Calculated properties

PET-OMat-S (machine-learned potential) run on A15 Ta₃Sn finished: K_0 = 177 GPa
DFT (PBEsol) run on MnWB [P4/mbm, No. 127] finished: K_0 = 305 GPa
SevenNet-0 (machine-learned potential) run on MoSn₃S₅Se₃ [Cm, No. 8] finished: K_0 = 27 GPa
SevenNet-0 (machine-learned potential) run on ZrPt₃ [I4/mmm, No. 139], with the lattice vectors of ZrAl₃ finished: K_0 = 172 GPa
SevenNet-l3i5 (machine-learned potential) run on PdTl6 [P4/mmm] finished: K_0 = 29 GPa
SOGGA run on Cs₂MgGe [Cmcm, No. 63], with the lattice vectors of Cs₂MgPb finished: K_0 = 6 GPa
EAM (force field) run on Ag8Al [I4/mmm] finished: K_0 = 100 GPa
MACE-MPA-0 (machine-learned potential) run on Ca₂LuSbO₆ [C2/m, No. 12] finished: K_0 = 136 GPa
r2SCAN meta-GGA run on ordered Hf₀.₂Ti₀.₈N [I4/mmm, No. 139] finished: K_0 = 284 GPa
SevenNet-0 (machine-learned potential) run on Ba₆AlBiSb [P6̄, No. 174] (remark: doubtful: it relaxed to a cell whose proportions differ from the given one's by over 8%) finished: K_0 = 22 GPa
SevenNet-0 (machine-learned potential) run on CrFeIr₂ [Pmmm, No. 47] (remark: doubtful: it relaxed to a cell whose proportions differ from the given one's by over 8%) finished: K_0 = 231 GPa
MACE-MPA-0 (machine-learned potential) run on TaWMo₄CoIr [Pmm2, No. 25] finished: K_0 = 264 GPa
CHGNet 0.3.0 (machine-learned potential) run on NiVO₄ [Imma, No. 74] finished: K_0 = 81 GPa
SevenNet-0 (machine-learned potential) run on HfCuZn [P6̄2m, No. 189] finished: K_0 = 138 GPa
PET-OMAD-S (machine-learned potential) run on Sc₄PTeSeS [P2/m, No. 10] finished: K_0 = 89 GPa
HSE06 hybrid DFT run on PdMn [P4/mmm, No. 123] (remark: doubtful: it relaxed to a cell whose proportions differ from the given one's by over 8%) finished: K_0 = 122 GPa
MACE-MPA-0 (machine-learned potential) run on Ba₃GeO [Pm3̄m, No. 221], with the lattice vectors of Ba₃SnO finished: K_0 = 29 GPa
rev-vdW-DF2 run on Al₆Se₅S [P3m1, No. 156] finished: K_0 = 31 GPa
DFT-LDA run on PtBr2 [Pa-3] (remark: doubtful: the cell is unstable against strain in DFT) finished: K_0 = 103 GPa
SevenNet-0 (machine-learned potential) run on spinel trinickel tetraselenide finished: K_0 = 100 GPa
r2SCAN meta-GGA run on W2MoAl7Co [Cm] finished: K_0 = 169 GPa
DFT (PBEsol) run on In₂CF₂ [P3̄m1, No. 164] finished: K_0 = 113 GPa
rVV10 run on VS₂H [R3m, No. 160] finished: K_0 = 57 GPa
DFT (PBEsol) run on La₂Rh₄PtBi₃ [P4̄m2, No. 115] finished: K_0 = 116 GPa
PET-OMat-S (machine-learned potential) run on Zr₂Cu₂GeSiSb₂ [P4̄m2, No. 115] finished: K_0 = 103 GPa
DFT (PBEsol) run on CsPdO6Br [P312] finished: K_0 = 57 GPa
PET-OMAD-S (machine-learned potential) run on Ta₂Nb₂MoP₅ [P6̄m2, No. 187], P6̄m2-ordered, unlike-pair fraction 20% finished: K_0 = 191 GPa
PET-MAD-S 1.6 (machine-learned potential) run on Pd₈SbP₂ [C2/m, No. 12] finished: K_0 = 149 GPa
SevenNet-0+D3(BJ) (machine-learned potential) run on Be₂CuScTe₄ [Ama2, No. 40] finished: K_0 = 48 GPa
DFT (PBEsol) run on NaTlIn₂ICl₃ [Pm, No. 6] finished: K_0 = 18 GPa
MACE-MPA-0 (machine-learned potential) run on Mg4BiSe2Cl [I4/mmm] finished: K_0 = 46 GPa
SevenNet-0 (machine-learned potential) run on MgZnSn₂As₄ [Aem2, No. 39] finished: K_0 = 47 GPa